When 1,2,4-triazole adsorbed on amorphous SiO2 with 4.1 OH per nm² (1.45 nm² cell) is calculated with ωB97M-V//r²SCAN+rVV10 (remark: not checked against measurements; one patch of a glass that a learned potential made; the slab has a lower form), the E_ads of the molecule (negative = bound) is -1.26 eV.